Calculations on hexagonal TiTa3S6 (space group P6_322, #182) with r2SCAN+rVV10 yield a compression modulus of 106 GPa.
Calculations on tetragonal Ti2Os4SnSi (space group P4/mmm, #123) with DFT (r2SCAN) yield a compression modulus of 274 GPa.
Calculations on tetragonal Ru5ZnAl7 (space group P4/nmm, #129) with DFT (r2SCAN) yield a compression modulus of 187 GPa.
With r2SCAN+rVV10, we obtain for tetragonal LiLa2I3 (space group I4/mmm, #139) a compression modulus of 37 GPa.
With DFT (r2SCAN), we obtain for monoclinic Sc6GeS5 (space group C2/m, #12) a compression modulus of 99 GPa.
Calculations on rhombohedral Ni3Al2Si3 (space group R-3m, #166) with DFT (r2SCAN) yield a compression modulus of 168 GPa.
With DFT (r2SCAN), we obtain for Fe8AuB8 (space group Immm) a compression modulus of 236 GPa.
Calculations on tetragonal NaAlSiSe4 (space group I-4, #82) with DFT (r2SCAN) yield a compression modulus of 25 GPa.
With r2SCAN+rVV10, we obtain for monoclinic Hf3SiS8 (space group C2/m, #12) a compression modulus of 33 GPa.
Calculations on monoclinic Y5Nb2O12 (space group C2/m, #12) with DFT (r2SCAN) yield a compression modulus of 161 GPa.
With r2SCAN+rVV10, we obtain for orthorhombic Li2HgSnSe4 (space group Pmn2_1, #31) a compression modulus of 35 GPa.
With DFT (r2SCAN), we obtain for La3Zn3HfTaO12 (space group Ia-3) a compression modulus of 149 GPa.
Calculations on trigonal Cs3W2N5 (space group P-3m1, #164) with DFT (r2SCAN) yield a compression modulus of 44 GPa.
Calculations on Na2Yb2Th5 (space group P-3m1) with r2SCAN+rVV10 yield a compression modulus of 29 GPa.
With DFT (r2SCAN), we obtain for orthorhombic Ba5Ge2Te2 (space group Cmce, #64) a compression modulus of 30 GPa.
Calculations on tetragonal Ta3Ru8Al5 (space group P4/mmm, #123) with DFT (r2SCAN) yield a compression modulus of 248 GPa.
With r2SCAN+rVV10, we obtain for orthorhombic Sc4TaN5 (space group Immm, #71) a compression modulus of 246 GPa.
Calculations on cubic Pd4In3GaSb4 (space group P-43m, #215) with DFT (r2SCAN) yield a compression modulus of 93 GPa.
With r2SCAN+rVV10, we obtain for Hg2SnSe4 (space group I-4) a compression modulus of 35 GPa.
Calculations on monoclinic KCu3Ni3Sc(P2O7)4 (space group P2, #3) with r2SCAN+U yield a compression modulus of 126 GPa.
Calculations on rhombohedral RuO3 (space group R-3c, #167) with DFT (r2SCAN) yield a compression modulus of 88 GPa.
Calculations on tetragonal Y3SiN4H (space group I4/mcm, #140) with DFT (r2SCAN) yield a compression modulus of 172 GPa.
Calculations on CuBeAlSiPN5 (space group C2221) with DFT (r2SCAN) yield a compression modulus of 228 GPa.
With DFT (r2SCAN), we obtain for tetragonal CaBe5N4 (space group I-4, #82) a compression modulus of 195 GPa.
With r2SCAN+U, we obtain for Y6WMo5O18 (space group P21) a compression modulus of 186 GPa.
Calculations on KErS2 (space group R-3m) with DFT (r2SCAN) yield a compression modulus of 49 GPa.
With DFT (r2SCAN), we obtain for monoclinic Sc2Hf3MoN6 (space group C2/m, #12) a compression modulus of 259 GPa.
With DFT (r2SCAN), we obtain for Hf3AlC2 MAX phase a compression modulus of 165 GPa.
Calculations on hexagonal CsC8 (space group P6/mmm, #191) with DFT (r2SCAN) yield a compression modulus of 102 GPa.
Calculations on Rb6Mo2O9 (space group Fm-3m) with DFT (r2SCAN) yield a compression modulus of 26 GPa.
Calculations on Li2CdCl4 (space group Fd-3m) with r2SCAN+rVV10 yield a compression modulus of 36 GPa.
With DFT (r2SCAN), we obtain for Zr3AsN3 (space group P-31m) a compression modulus of 139 GPa.